Crystal; Space group; System; Functional; Remark; Result
CaF2-type cobalt disilicide(111) surface; -; 9.2 Å film; GGA-PBEsol; -; "average nearest-neighbor distance ⟨d_NN⟩ 2.292 Å; slab thickness d between the centres of the outermost atoms 7.543 Å; shortest interatomic distance 2.273 Å"
Tl3AsSe2S; Cm, #8; -; r²SCAN; -; "hole eff. mass (directional harmonic avg.) 0.446 m₀; formation energy referenced to the R3m phases of Tl3AsSe3 and Tl3AsS3 1.772 meV per atom"
zincblende zinc telluride; -; neutral hydrogen interstitial defect (H_i), 32-atom cell, Te-rich; RPBE; doubtful: it includes the strain energy of another functional's geometry; defect formation enthalpy ΔH_f 2.23 eV
TiZr; -; (100) film, about 8 Å thick ({11-20} on the underlying hexagonal axes), with Nb for the outermost Ti; RPBE; -; density of states within about 0.2 eV of the Fermi energy 1.338 states/eV per atom
Ti2C; R-3m; (11-20) surface, 6.1 Å film; PBE+rVV10L; -; work function Φ 3.24 eV
Rh4MnMgO8; F-43m, #216; -; HSEsol; -; total magnetic moment per atom 0.36 μ_B/atom
MnTiCa2O6; P4/mmm, #123; -; SevenNet-l3i5+D3(BJ) (machine-learned potential); -; "Voigt–Reuss–Hill shear modulus 93.52 GPa; Hill-averaged Young's modulus 236.6 GPa; elastic tensor component C11 297.1 GPa; elastic tensor component C12 114.7 GPa; elastic tensor component C13 96.31 GPa; elastic tensor component C33 300.1 GPa"
Fe3MnPtNi; P4mm; (110) surface, 5.4 Å film; r²SCAN; -; work function Φ 4.66 eV
face-centered cubic platinum(001) surface; -; 6.0 Å film; GGA-PBE; -; density of states within about 0.2 eV of the Fermi energy 1.931 states/eV per atom
SnGe3; Pmn21; -; r²SCAN; -; "length of lattice vector a 4.163 Å; lattice parameter b 13.68 Å; cell length c 7.237 Å"
Mg6S2Se3Te; Pm, #6; -; MACE-MPA-0 (machine-learned potential); -; formation energy from the elements -1.23 eV atom⁻¹
CuCo2(001) surface; P2/m, #10; 12.1 Å film; r2SCAN+rVV10; -; calculated bandgap energy 0.00 eV